Calculated properties

reaction Mo((CH3)3CN)Cl2* → Mo((CH3)3CN)Cl* + Cl* on Mo(110) by r2SCAN+rVV10//rev-vdW-DF2 (remark: the same calculation in rev-vdW-DF2 missed its lab check; a bond is so stretched that an adsorbate may be little more than its pieces; no saddle, as the path falls straight to the products; the top lies below the separated reactants or products) → proposed-path barrier height above the adsorbed initial state -0.03 eV